At the r2SCAN+rVV10 level, the band of the bend of OH bonded to two Hf (the highest in wavenumber of 3 such; one mode per cell) at the reacting site before the step O-HfCl3* + H2O → O-HfCl2(OH)* + HCl (earlier: HfCl4 binds at O-H and loses Cl as HCl) on hydroxylated (-111) face of monoclinic-phase HfO2 with singly coordinated OH at 2.3 nm⁻² and bridging OH at 2.3 nm⁻² (simulation cell of 1.3 nm²) (remark: not checked against measurements) shows an infrared intensity (per cell, field normal to the surface) of 73 km/mol.